Calculated properties

According to r²SCAN, Ta replacing Hf in HfO2 in Pca21 (total magnetic moment 0 μB for q = +1 and 1 μB for q = 0) (remark: such energies were too low in their lab check) has a vertical emission energy for radiative capture of an electron by the defect in charge state +1 of 0.22 eV, an E_opt (vertical), electron photoionization to the conduction band from charge 0 of 1.83 eV, a vertical emission energy for radiative hole capture at charge state 0 of 3.11 eV and a vertical optical ionization energy, hole to the valence band, initial charge state +1 of 4.71 eV.